First-principles data

phonons alone in r2SCAN, at 300 K gives monoclinic Ni2GeSi in P21/m, No. 11 (spin-orbit: if heavy) a phonon-limited resistivity at 300 K of 10.31 μΩ cm and a mean free path of electrons at 300 K in r2SCAN, with any correction for spin-orbit coupling of 13.2 nm.
Boltzmann equation in PET-OMat, on a structure that the potential relaxed and DFT didn't predicts that orthorhombic GdYThO2NH3 in Imm2, No. 44 (temperature: 300) has a share of the lattice thermal conductivity that is tunnelling between modes at 300 K by the Boltzmann equation in a learned potential of 0.93 %, a share of the heat-carrying phonons' scattering that is by four-phonon collisions at 300 K by the Boltzmann equation in a learned potential of 4.9 %, a free path beyond which half of the heat is carried at 300 K by the Boltzmann equation in a learned potential of 100.3 nm, a lattice thermal conductivity along a at 300 K by the Boltzmann equation in a learned potential of 16.82 W/(m K), a lattice thermal conductivity along b at 300 K by the Boltzmann equation in a learned potential of 14.32 W/(m K) and a lattice thermal conductivity along c at 300 K by the Boltzmann equation in a learned potential of 9.96 W/(m K).
r²SCAN gives orthorhombic BaMgZnS3 in Pmn21, No. 31 an energy of formation of -1.57 eV/atom.
r²SCAN predicts that hexagonal Ti3MoN4 in P63/mmc, No. 194 has a net moment of 0.00 μB/atom.
In experiments on Lu2O3 (Ia-3), the thermal conductivity is 12.6 W/(m K) (single crystal, undoped). In experiments on Lu2O3 (bixbyite, Ia-3), the thermal conductivity is 12.5 W/(m K) (303 K, undoped). r²SCAN predicts that orthorhombic lutetium sesquioxide in Pbcn, No. 60 has a lattice thermal conductivity along a at 300 K by the Boltzmann equation in r2SCAN of 9.26 W/(m K), a lattice thermal conductivity along b at 300 K by the Boltzmann equation in r2SCAN of 10.31 W/(m K), a lattice thermal conductivity along c at 300 K by the Boltzmann equation in r2SCAN of 9.23 W/(m K), a free path beyond which half of the heat is carried at 300 K by the Boltzmann equation in r2SCAN of 78.5 nm, a mean lattice thermal conductivity with one isotope of each element at 300 K by the Boltzmann equation in r2SCAN of 9.61 W/(m K) and a share of the heat-carrying phonons' scattering that is by four-phonon collisions at 300 K by the Boltzmann equation in r2SCAN of 3.5 %.
r2SCAN+rVV10 predicts that monoclinic KSbSe2(110) in Cc, No. 9 has a surface energy of 0.21 J/m2.
Boltzmann equation in PET-MAD, on a structure that the potential relaxed and DFT didn't predicts that trigonal ZnSnTeO6 in P312, No. 149 (temperature: 300) has a share of the lattice thermal conductivity that is tunnelling between modes at 300 K by the Boltzmann equation in a learned potential of 1.54 %, a share of the heat-carrying phonons' scattering that is by four-phonon collisions at 300 K by the Boltzmann equation in a learned potential of 3.9 %, a free path beyond which half of the heat is carried at 300 K by the Boltzmann equation in a learned potential of 66.1 nm, a lattice thermal conductivity along a at 300 K by the Boltzmann equation in a learned potential of 13.94 W/(m K), a lattice thermal conductivity along b at 300 K by the Boltzmann equation in a learned potential of 13.94 W/(m K) and a lattice thermal conductivity along c at 300 K by the Boltzmann equation in a learned potential of 15.43 W/(m K).
r²SCAN gives tetragonal RbNaMgSb in P4/nmm, No. 129 an energy of formation of -0.52 eV/atom.
r2SCAN+rVV10 gives triclinic AgBi2I7 in P-1, No. 2 a shear modulus of 8.3 GPa and a Young's modulus of 20.9 GPa.
HSE predicts that orthorhombic Zn4In2As3I5 in Cmm2, No. 35 has an assured complexity factor of the electrons in HSE06 of 1, an assured density-of-states mass of the electrons in HSE06 of 0.19 mₑ, a least vertical distance from the electrons' band to the next, near its edge, in HSE06, up to 5 eV of 0.29 eV and a mean mass of the heavier carrier in HSE06 of 0.70 mₑ.
HSE predicts that tetragonal BaNiC2 in P41, No. 76 has a theoretical least direct gap of 1.97 eV.
r²SCAN predicts that monoclinic AgMg2InS4 in Cm, No. 8 has a volume of 23.6 Å³/atom.